Crystal & Space group & Functional & Lowest zone-center optical phonon frequency (negative if imaginary) [cm^-1] \\
\hline
CrFeRh2 & Pmmm & MACE-MPA-0 (machine-learned potential) & 111.0 \\
ScInSe3 & P3m1 & PBE+D3(BJ) & 26.68 \\
ordered PtGe0.5Si0.5 & P2_1/m & GGA-PBE & 32.50 \\
calcium zirconate & P3m1 & rigid-ion Morse (force field) & 174.7 \\
TaNbC & P3m1 & GGA-PBE & 145.1 \\
Ge3SSeTe & P3m1 & GGA-PBEsol & -94.04 \\
HfVO4 & P-42_1m & MACE-MPA-0 (machine-learned potential) & 83.04 \\
In2Al3P2As3 & R3m & PET-OMat-S (machine-learned potential) & 37.64 \\
Sc2AlN3 & C2/m & GGA-PBE & 56.21 \\
TaNb2C3 & P-3m1 & PET-OMat-S (machine-learned potential) & 94.58 \\
Zr2N2ClBr & R3m & PET-OMat-S+D3(BJ) (machine-learned potential) & 94.77 \\
BiSbTe3 & Cm & SevenNet-0+D3(BJ) (machine-learned potential) & 28.97 \\